First-principles data

Formula  Space group  System  Method  Remark  Result  measured
cubic PbHfO3  Pm-3m  -  CHGNet 0.3.0 (machine-learned potential)  -  softest optical mode frequency at q = 0 (negative if unstable) -137.6 cm-1  -
GaBNP  P3m1  pressure: 5 GPa  PET-OMAD-S+D3(BJ) (machine-learned potential)  -  B0 190 GPa  -
YScInN₃  I4mm  -2% (100) biaxial strain  PET-OMAD-S (machine-learned potential)  without LO-TO splitting  highest phonon wavenumber at q = 0 (without LO–TO splitting) 620 cm-1  -
15R-ZnS  R3m  -  DFT (PBEsol)  -  lattice parameter a 3.785 Å; lattice parameter c 46.45 Å; density 4.210 g/cm^3; average nearest-neighbour interatomic distance 2.319 Å; minimum pair distance r_min around Zn sites 2.318 Å  a = 3.822, c = 46.79 Å (15R, hexagonal axes); ZnS (wurtzite, P63mc): density 4.1 g/cm³ (300 K)
NbTe₂  P6₃/mmc  -  PBE+D3(BJ)  -  ρλ figure of merit for c-axis transport 42.10 10⁻¹⁶ Ω m²  -
NiO₂  -  sheet  WC  -  softest optical mode frequency at q = 0 (negative if unstable) 489.4 cm-1  -
ordered W₀.₅Mo₀.₅N  P3m1  -  DFT-LDA  doubtful: it includes the strain energy of another functional's geometry  ΔEf -0.98 eV per atom  -
MnRh₂Sn  Fm3̄m  lattice fixed to that of MnRh₂Ge  DFT (PBEsol)  -  average nearest-neighbour interatomic distance 2.595 Å; mean distance between the tin site and the 8 closest atoms 2.595 Å  -
GeBi2Sb2Te7  P3m1  +1% biaxial strain in the (0001) plane  HSE06@PBE  doubtful: the step to a band edge, which was taken from another method's bands, may not hold here  calculated Eg (direct) 0.396 eV  -
GaSc2AlB2N6  Cm  +1% uniaxial strain along [100]  DFT (PBE)  -  volume 10.6 Å3/atom  -
TaIrO4  P21/c  -  MACE-MPA-0 (machine-learned potential)  -  Hill shear modulus 91.30 GPa; Young's modulus (Voigt–Reuss–Hill average) 245.4 GPa  -
CuScF₂Cl₂  P4mm  -  PBE+D3(BJ)  -  density 3.630 g/cm^3; average nearest-neighbour interatomic distance 2.247 Å; lattice parameter a 3.536 Å; lattice parameter c 7.955 Å; mean distance between the scandium site and the 4 closest atoms 1.988 Å  -